First-principles data

Q: What does r2SCAN+rVV10 give for Cs2NaSb (P6_3/mmc, hexagonal)?
A: The electron band mass is 0.20 m0.